Computed values

Formula & Space group & Case & Theory & Remark & Result \\
\hline
monoclinic hafnium dioxide & - & Sn-Sc pair (Sn_Hf–Sc_Hf), charge 0, spin 1/2, about C1 symmetry, nucleus: Hf with 7 O at 2.03 to 2.21 Å, 2.14 Å from the atom with the most spin & DD-PBE0 on HSE06 geometries & - & integrated spin magnetization in the atom's Voronoi volume -0.013 electrons \\
diamond cubic elemental silicon & Fd-3m & Mn-Au pair (Mn_i–Au_Si), charge 0, spin 2, about Cs symmetry, nucleus: Si with 4 Si at 2.33 to 2.36 Å, 4.83 Å from the atom with the most spin, mean of 2 alike & HSE06 & sensitive to the k-mesh & integrated spin magnetization in the atom's Voronoi volume 0.012 electrons; N_s↑ − N_s↓ in the atom's PAW sphere 0.003 electrons; l = 1 component of the spin population in the atom's PAW sphere 0.004 electrons; d-orbital spin population in the atom's PAW sphere 0.001 electrons \\